First-principles data

At the r2SCAN meta-GGA level, Mn1 Sc1 Si2 Zr1 (#12) shows a volume per atom of 16.9 A^3/atom. At the r2SCAN meta-GGA level, Al3 Ca3 Si2 Zn1 (#189) shows a bare intraband plasma frequency ħω_p of 3.29 eV, a smallest principal value of unscreened ħω_p of 3.12 eV, a lowest plasmon energy ħω_pl of 13.83 eV, a plasmonic figure of merit −ε′/ε″ at 633 nm of 0.07, a total solar absorptance of an opaque surface of 43 % and a daylight transmittance of a 10 nm film of 18 %. According to r2SCAN meta-GGA, Hf3 N6 Sc1 Zr2 (#12) has an interband part of Im ε(ω) at a photon energy of 0.5 eV of 107, an interband part of Im ε(ω) at a photon energy of 0.75 eV of 72, an interband part of Im ε(ω) at a photon energy of 1 eV of 28, an interband part of Im ε(ω) at a photon energy of 1.25 eV of 12, an interband part of Im ε(ω) at a photon energy of 1.5 eV of 6.0 and an interband part of Im ε(ω) at a photon energy of 2 eV of 2.2. At the r2SCAN meta-GGA level, Ag1 Ga6 La1 (#123) shows a shear modulus of 36.6 GPa, a modulus of elasticity in tension of 94.8 GPa, a ν of 0.29, a theoretical density of 6.99 g/cc, an incompressibility K of 76.7 GPa and a universal anisotropy index A^U of 0.41. At the r2SCAN meta-GGA level, AgAu2Zn (Immm) shows an avg. Im ε_inter for λ from 800 to 2500 nm of 26. At the r2SCAN+rVV10 level, Bi4 Ca1 Sr5 (#12) shows an interband part of Im ε(ω) at a photon energy of 3 eV of 14 and an interband part of Im ε(ω) at a photon energy of 5 eV of 7.3. According to r2SCAN+U, Cl6 Co1 Mn1 Na1 (#15) has an electron effective mass along b of 3.2 mₑ and an effective mass of electrons at an angle of 11° to [101] of 28 mₑ. At the r2SCAN meta-GGA level, Au1 Ni1 (#129) shows a bare intraband plasma frequency ħω_p of 5.08 eV, a smallest principal value of unscreened ħω_p of 4.99 eV, a plasmonic figure of merit −ε′/ε″ at 633 nm of 0.98, a total solar absorptance of an opaque surface of 28 %, a daylight transmittance of a 10 nm film of 29 % and a hyperbolic bandwidth of 0.00 eV.